Calculated properties

Task: estimate the result of a mean-field microkinetic model on rev-vdW-DF2 (worse than guessing on published processes) for thermal ALD of ScSi on Sc/Si-terminated ScSi(010) (axes c < a < b) from ScCp2Cl, then Si2H6 (doses: 10 Pa for 2 s then 100 Pa for 10 s, with 5 s purges) (remark: this model missed its lab check; the model has no silicide that is richer in Si; the model has no sink for the precursor's carbon, so any that stays limits growth; no growth of ScSi, with solid SiC favoured; that may be false, as this functional puts deposition too far uphill).
Answer: net Sc growth per cycle (200 °C) 0.00 atoms/nm², net Sc growth per cycle (300 °C) 0.0053 atoms/nm² and net Sc growth per cycle (400 °C) 0.00 atoms/nm²